DFT results

Within TASK on r²SCAN geometries, InAlP2:O (space group P-4m2) with O substituting 6.25% of P, [O_P] = 1.4×10²¹ cm⁻³ (ordered alloy supercell, periodic charge-neutral doping, pristine r2SCAN lattice constants, SOC not included) (remark: not checked against measurements) is found to have an O share of the CB edge of 0.7 % and a difference in conduction band edge energy between spin channels (minority minus majority) of 0.059 eV.